Q: What does r2SCAN meta-GGA give for a Ga atom (neighbours O at 1.78, 1.85 and 1.85 Å; nearest metal In at 3.01 Å; 1.67 Å from the defect) at an O vacancy (charge +1; the missing O was bonded to 1 In, 1 Ga and 1 Zn; nearest metals Ga at 1.7 Å, In at 2.0 Å, Zn at 2.5 Å, Ga at 3.2 Å and Ga at 3.5 Å) in amorphous multicomponent oxide with In, Ga and Zn cations in a mole ratio of 1:4:1 (remark: not checked against measurements; a learned potential made the glass; this method's Ga and In couplings were 30 to 70% too small in two measured radicals; the isotropic part lacks core polarization; this form is never the stable one in HSE06)?
A: The isotropic ⁶⁹Ga hyperfine coupling is 754 MHz, the principal ⁶⁹Ga hyperfine value (smallest in size) is 701 MHz, the principal ⁶⁹Ga hyperfine value (middle in size) is 705 MHz and the principal ⁶⁹Ga hyperfine value (largest in size) is 856 MHz.

Q: What does HSE06 (partly with r²SCAN force constants) + T-matrix and Boltzmann transport give for N on O's site in alpha-Al2O3 in R-3c (charge +5, N relaxed off the site, like an interstitial beside a vacancy, no free-carrier scattering, 1e20 defects/cm³, 300 K, relaxation-time approximation) (remark: the same calculation in r2SCAN missed its lab check on dopants that give free carriers; the defect's scattering is probably a little low)?
A: The phonon frequency (below which 50% of the heat is carried) is 3.5 THz and the phonon mean free path (below which 50% of the heat is carried) is 72 nm.

Task: estimate the B3LYP-D4/C-PCM with no outer waters result for [Cd(OH)(H$_2$O)$_5$]⁺(aq) (oct., spin mult. 1).
Answer: highest harmonic wavenumber 3833 cm-1

Q: What does r²SCAN on r²SCAN+rVV10 geometries give for a Ti atom (in C4H14N3Ti; bonded to 3 N, and to N of the surface) of the adsorbed product of the step N-Ti(NMe2)3* + NH3 → N-Ti(NH2)(NMe2)2* + HNMe2 (earlier: Ti(NMe2)4 binds at N-H and loses NMe2 as HNMe2) on β-Si3N4(0001) with 6.0 NH2 and 6.0 NH per nm² (coverage 0.67 per nm²) (remark: the product may have lower forms; less sure, as electrons probably drifted into a level that the hole pulls down)?
A: The Bader charge of Ti (with the core hole, counting its charge) is 1.80 e and the adsorbate's gain of Bader electrons with the core hole (which overstates the charge transfer) is 0.39.

Q: What does scalar-relativistic LDA give for the zirconium–silver neutral-atom pair in isolation (lowest electronic state found, relative to the separated-atom limit) (remark: not checked against measurements)?
A: The interaction energy (1.3 Å apart) is 50.27 eV, the interaction energy (1.4 Å apart) is 31.85 eV, the interaction energy (1.5 Å apart) is 19.96 eV, the interaction energy (1.6 Å apart) is 12.19 eV, the interaction energy (1.8 Å apart) is 3.783 eV and the interaction energy (2 Å apart) is 0.015 eV.

Q: What does PBE0-D3(BJ)/SMD//B3LYP-D4 with no outer waters give for the reaction of [SbF$_4$(OH)$_2$]⁻ with HF in water to give [SbF$_5$(OH)]⁻ and H$_2$O (remark: not checked against measurements, and ωB97M-V/SMD's mean absolute error on binding constants is 8.1 log units)?
A: The log10 of the equilibrium constant at 25 °C is 4.5.

Task: estimate the r²SCAN on r²SCAN+rVV10 geometries result for a surface O atom (bonded to Si, and to Sn of the adsorbate; 0.4 Å below the adsorbate-free surface's top heavy atom) beside the adsorbed product of the step O-Sn(NMe2)3* → O-SnH(NMe2)2* + MeN=CH2 (earlier: Sn(NMe2)4 binds at O-H and loses NMe2 as HNMe2) on α-cristobalite SiO2(101) with 4.9 single silanols per nm² (coverage 0.61 per nm²) (remark: the product may have lower forms).
Answer: Bader charge of O (ground state) -1.49 e and Bader charge of O (with the core hole, counting its charge) -0.84 e

Q: What does r²SCAN with semicore states give for a Zn atom (bonded to 4 O at 1.89 to 2.11 Å) in amorphous phase of InGaZnO$_4$ (270 K/ps quench) (melt-quench model no. 7, without defects) (remark: such values missed their lab check; a learned potential made the glass; the sign means little, as η is near 1)?
A: The quadrupole coupling C_Q of ⁶⁷Zn is -27.1 MHz.

Q: What does r2SCAN meta-GGA give for fluorine trapped by the aluminum vacancy in tetragonal CuAl$_2$ in I4/mcm, no. 140 (F coordinated by 2 Al)?
A: The vibrational energy ħω of F in the fixed host (lowest of three modes) is 24 meV, the vibrational energy ħω of F in the fixed host (middle of three modes) is 29 meV and the vibrational energy ħω of F in the fixed host (highest of three modes) is 55 meV.

Task: estimate the PBE0-D3(BJ)//ωB97X-D3(BJ) result for the gas-phase ion-pair formation e⁻ + SnMeI2 → SnI2⁻ + CH3⁺ + e⁻ (remark: not checked against measurements).
Answer: thermochemical threshold energy at 0 K 9.20 eV

Q: What does LAK on r²SCAN geometries give for an O atom (neighbours Zn at 1.90 Å (which has 4 O), Zn at 2.05 Å (5 O), In at 2.11 Å (5 O); 2.38 Å from the defect) at interstitial H (charge 0; as H on metal; nearest metals Zn at 1.8 Å, Zn at 1.8 Å, Ga at 3.1 Å, In at 3.1 Å and Zn at 3.2 Å) in amorphous multicomponent oxide with In, Ga and Zn cations in a mole ratio of 1:1:4 (remark: a learned potential made the glass; the structure isn't a minimum in HSE06; this form is never the stable one in HSE06)?
A: The net s spin on the atom (in its PAW sphere) is 0.005 electrons and the net p spin on the atom (in its PAW sphere) is 0.166 electrons.

Task: estimate the rev-vdW-DF2 result for the band of the Si-P stretch of PH2 bonded to Si (mixed with the motion of the slab's own bonds; one mode per cell) at the reacting site after the step PH3(g) → PH2* + H* (at an adatom and the nearest rest atom (bare Si and bare Si)) on clean Si(111)-2×2 with adatoms (cell covering 1.5 square nanometres) (remark: not checked against measurements; the product may have lower forms).
Answer: infrared intensity (per cell, field normal to the surface) 1.1 km/mol

Task: estimate the r²SCAN+rVV10 result for Al$_{0.75}$Sc$_{0.25}$N (wurtzite), Lu content 4.17% of cation sites (stress-free, single Al$_{34}$Sc$_{12}$Lu$_2$N$_{48}$ special quasirandom structure, collective polarization reversal through the hexagonal-BN-like intermediate).
Answer: mean travel of the anions relative to the cations 1.085 Å and effective charge of an anion over its travel -3.00 e

Task: estimate the HSE06 hybrid DFT result for a Ga dangling bond (backed by three N) with added OH near the interface of Al2SiO5 on GaN(0001) (depth 0.8 Å in the GaN, Ga-polar (0001) face against Al$_2$SiO$_5$, interface 1) (remark: one site in one model; shallow levels aren't counted; a lower structure may be missing; the passivant also bonds to other atoms).
Answer: stable charge across the gap of GaN 0.00 e

Task: estimate the r2SCAN meta-GGA result for the bcc Mo(110) / 4 atomic planes of Mo2N (fcc metal with ordered N in half of its octahedral holes)(001) / bcc Mo(110) junction (layers given from bottom to top, coincidence supercell of 8:3:8 surface cells, strain ≤ 3.2%, close-packed directions rotated by 8° then 8° from one crystal to the next) (remark: an idealized interface; a layer is distorted or partly rebuilt; a lower structure may exist).
Answer: net Bader charge per area of the lower Mo 1.3 e/nm², net Bader charge per area of the Mo2N -2.9 e/nm² and net Bader charge per area of the upper Mo 1.5 e/nm²

Task: estimate the scalar-relativistic r²SCAN result for the silicon–platinum neutral-atom pair in isolation (lowest-lying state found, classical elastic scattering, repulsive part of the interaction, vs. relative kinetic energy) (remark: not checked against measurements).
Answer: momentum-transfer cross section (at 100 eV) 3.90 Å², momentum-transfer cross section (at 300 eV) 2.48 Å², momentum-transfer cross section (at 1000 eV) 1.31 Å² and momentum-transfer cross section (at 3000 eV) 0.664 Å²